[GGA-PBEsol] Mg/Ta(110), single adatom at a close-packed step: first-neighbor distance to Ta at the foot of the step = 2.84 Å, adatom Bader charge at the step's foot = 1.09 e, unsigned Hirshfeld atomic spin moment at the foot of the step = 0.00 Bohr magnetons
[r2SCAN+rVV10] single tungsten adatom on Cu(111) whose surface layer is a quarter Ta (remark: a lower site may have been missed; the added element's arrangement is assumed): minimum adatom–Ta distance at the TS of the lowest-barrier hop = 2.32 Å, perpendicular height at the transition state for the most favourable hop, referenced to the clean surface's highest atom = 1.62 Å, Bader charge at the saddle point for the most favorable hop = 0.10 e, adatom local spin magnetic moment, magnitude, by Hirshfeld analysis at the saddle of the minimum-barrier hop = 0.00 Bohr magnetons